Crystal	Space group	Method	Result	lab value
monoclinic K₃LuCl₆	P2₁/c	PBE	density ρ 2.73 g cm⁻³; energy above the convex hull of competing phases 15 meV per atom; atomization energy per atom 3.68 eV per atom	-
tetragonal Mn₂MoGa	I4/mmm	r2SCAN	density ρ 7.98 g cm⁻³; atomization energy per atom 3.82 eV per atom; total density of states (TDOS) at EF 0.477 per eV per atom	-
hexagonal Fe₃Ge₂Sb	P6/mmm	PBE	density ρ 7.85 g cm⁻³; energy above the convex hull of competing phases 31 meV per atom; atomization energy per atom 4.23 eV per atom; total density of states (TDOS) at EF 0.89 per eV per atom	-
triclinic UZrO₄	P-1	r2SCAN	density ρ 8.36 g cm⁻³; atomization energy per atom 7.41 eV per atom	-
NaCaMnF6	P21	r2SCAN+U+rVV10	density ρ 3.37 g cm⁻³; energy above the convex hull of competing phases 57 meV per atom	-
Cs2ZrF6	Pnnm	r2SCAN	density ρ 4.40 g cm⁻³; atomization energy per atom 5.06 eV per atom	-
tetragonal CuGaCl₄	P-42c	r2SCAN	density ρ 3.05 g cm⁻³; energy above the convex hull of competing phases -37 meV per atom; atomization energy per atom 3.10 eV per atom	-
NO2	P-1	r2SCAN+D4	density ρ 1.97 g cm⁻³; energy above the convex hull of competing phases 12 meV per atom	NO2 (solid, Im-3): density = 1.979 g/cm³ (78 K)